First-principles data

compound; space group; case; functional; remark; enthalpy relative to the 1T phase [meV/atom]
TiSe2; No. 194; under 2 GPa; PET-MAD-S 1.6 (machine-learned potential); doubtful: it includes the strain energy of another functional's geometry; 133.8